Crystal & Theory & Remark & Young's modulus [GPa] & Mean coordination & Mean bond length [Å] & Formation energy [eV/atom] & Pressure [GPa] \\
\hline
non-crystalline CH (atomic ratio C:H = 92:8, 2.857 g/cc) & r2SCAN+rVV10 & a learned potential made the glass & 565.290 & 3.603 & 1.518 & 0.561 & 7.114 \\